Computed values

Formula; Space group; Case; Theory; Defect formation energy (DFE) with EF at the center of the band gap, under defect-favoring growth conditions [eV]; Interstitial formation energy at mid-gap (elemental reference) [eV]
MgHg2Te3; #9; F at an interstitial site; the study of a defect (r2SCAN+rVV10, against HSE06's band edges); 1.22; -3.60